First-principles data

1. Ti-Ta-W compound TiTaW6 in P4/mmm, Bi_Ta defect, 1 in 4: HISS density of electronic states g(E) within roughly 0.4 eV on either side of the Fermi level 0.422 states/eV per atom
2. Hf-Mn-Co compound Hf2MnCo3 in R-3m, Cu_Co defect, 1 in 12: r²SCAN density of electronic states g(E) within roughly 0.4 eV on either side of the Fermi level 0.765 states/eV per atom, electron spin polarization in an energy window around EF -31.05 %, M_tot per cell 19.96 μ_B, largest local magnetic moment (spin contribution) 2.896 μ_B
3. Ba-Rh-Pd-Ga compound Ba2RhPdGa in P4/nmm, Rb_Ba defect (10-fold site), 25% Rb: HSE density of electronic states g(E) within roughly 0.4 eV on either side of the Fermi level 0.370 states/eV per atom
4. Ru-Rh compound Ru3Rh in P63/mmc, Mn_Ru defect, 1 in 18: r²SCAN density of electronic states g(E) within roughly 0.4 eV on either side of the Fermi level 0.883 states/eV per atom, electron spin polarization in an energy window around EF 3.92 %, M_tot per cell 2.559 μ_B, largest local magnetic moment (spin contribution) 3.499 μ_B
5. ordered VSe0.75S1.25 in Cm: DFT-LDA density of electronic states g(E) within roughly 0.4 eV on either side of the Fermi level 0.683 states/eV per atom, electron spin polarization in an energy window around EF 4.98 %, largest local magnetic moment (spin contribution) 0.563 μ_B
6. La-Au-Ga compound La2AuGa7 in P-4m2: r²SCAN density of electronic states g(E) within roughly 0.4 eV on either side of the Fermi level 0.269 states/eV per atom
7. Pd-Au-Ag compound Pd6AuAg in P4/mmm: optB88-vdW density of electronic states g(E) within roughly 0.4 eV on either side of the Fermi level 1.178 states/eV per atom
8. Ca2La4As3N2 in I4/mmm, O_i^{0} defect, 33-atom cell: r²SCAN density of electronic states g(E) within roughly 0.4 eV on either side of the Fermi level 0.143 states/eV per atom
9. γ-molybdenum monocarbide, vanadium at the Mo position, 1 in 18: SOGGA density of electronic states g(E) within roughly 0.4 eV on either side of the Fermi level 0.270 states/eV per atom
10. Ta-Pt compound TaPt4 in C2/m: GGA-PBEsol (remark: doubtful: it relaxed to a cell whose proportions differ from the given one's by over 8%) density of electronic states g(E) within roughly 0.4 eV on either side of the Fermi level 0.971 states/eV per atom
11. Y6SiAs2Se3 in C2/m, v_As^{0} defect, 36-atom cell: GGA-PBEsol density of electronic states g(E) within roughly 0.4 eV on either side of the Fermi level 0.317 states/eV per atom
12. Sr-Au-Zn compound Sr2AuZn5 in P21/m, Pt_Au defect, 1 in 4: GGA-PBEsol density of electronic states g(E) within roughly 0.4 eV on either side of the Fermi level 0.506 states/eV per atom